First-principles data

According to DFT-r2SCAN, an O atom (bonded to 4 Zn; 3.70 Å from the defect) at an O vacancy holding two H (charge +2; as one H on metal and a hydroxyl; the missing O was bonded to 1 In, 1 Ga and 2 Zn; nearest metals Ga at 1.8 Å, Zn at 2.1 Å, In at 2.3 Å, Zn at 2.5 Å and Zn at 3.3 Å) in InGaZnO4 quenched into the amorphous state at 270 K ps⁻¹ (remark: such values missed their lab check; a learned potential made the glass) has a ¹⁷O quadrupolar coupling constant C_Q of 2.31 MHz and a quadrupolar asymmetry parameter ηQ of 0.68.